1. Al2HfVN4 (R3m): DFT-PBEsol volume 9.2 Å³/atom
2. Ba3As2S8 (P-3m1): HLE16 mean electronic relative permittivity 4.287, onset of strong absorption (10 per μm) 3.085 eV, reflectance at 589 nm 16.81 %, refractive index at 589 nm 2.389, extinction coefficient at 589 nm 0.024, refractive index at 193 nm 2.379
3. Pd3Sb2S8 (P-3m1): r²SCAN+D3(BJ) density 4.186 g/cm³, mean distance to the nearest neighbour 2.320 Å, lattice constant a 6.913 Å, lattice constant c 7.853 Å, mean distance from the Sb site to its 4 nearest neighbours 2.380 Å
4. AuAg2Se2 (C2/m): r²SCAN-L density of states within about 0.2 eV of the Fermi level 0.184 states/eV per atom
5. SrCu2Se2 (C2/c): DFT-PBEsol density 5.556 g/cm³, mean distance to the nearest neighbour 2.471 Å, lattice constant a 4.545 Å, lattice constant b 15.95 Å, lattice constant c 6.271 Å, β of the conventional cell 101.5 °
6. V2OH2F2 (C2/c): DFT-HSE06 shortest distance from O to its first shell of neighbours 1.757 Å, longest distance from O to its first shell of neighbours 1.757 Å
7. Ti3Ni4 (I4/mmm): DFT-PBEsol density of states within about 0.2 eV of the Fermi level 1.067 states/eV per atom
8. PtIn2 (I4/mcm): DFT-HSE06 bulk modulus 104 GPa
9. Sn3PdNi12 (P4/mmm): MACE-MPA-0 (machine-learned potential) elastic constant C44 103.8 GPa, Poisson's ratio (Hill average) 0.301, longitudinal speed of sound in a polycrystal 5.402 km/s, transverse speed of sound in a polycrystal 2.885 km/s, elastic Debye temperature 411.1 K
10. KRbCd2Rh2Cl12 (C2): DFT-PBEsol volume 28.2 Å³/atom
11. Ca8BiSbTe4Br2 (C222): DFT-HSE06 formation energy -1.65 eV/atom
12. TiSnS2Se2 (P-3m1): vdW-DF-cx (remark: doubtful: it includes the strain energy of another functional's geometry) formation energy -0.86 eV/atom